DFT results

r²SCAN+SOC gives Ca6SnSiNF (space group F-43m) (remark: doubtful: the cell and its end members may not have kept one structure) an energy of mixing from Ca6Sn2NF and Ca6Si2NF in the Fm-3m structure of 5.726 meV/atom.